{"compound": "monoclinic hafnia", "space_group": "P21/c", "system": "Ca_{Hf}–N_{O} pair, defect charge -2, S = 1/2, O position (4 × Hf, d_avg = 2.20 Å), ~C1 point symmetry", "method": "DD-PBE0 on HSE06 geometries", "net spin on all the Ca atoms [electrons]": 0.03, "net spin on all the Hf atoms [electrons]": -0.01, "net spin on all the N atoms [electrons]": 0.83, "net spin on all the O atoms [electrons]": 0.15}